| Crystal | Symmetry | System | Theory | Density of states within about 0.4 eV of the Fermi level [states/eV per atom] | Spin polarisation near the Fermi level [%] | Net spin moment of the cell [μB] | Largest spin moment on one atom [μB] |
|---|---|---|---|---|---|---|---|
| Ru3Rh2Co5 | P3m1 | Ga substituting for Co (site 5 of 5), 6.67% Ga | OFR2 | 1.175 | -8.45 | 19.49 | 1.791 |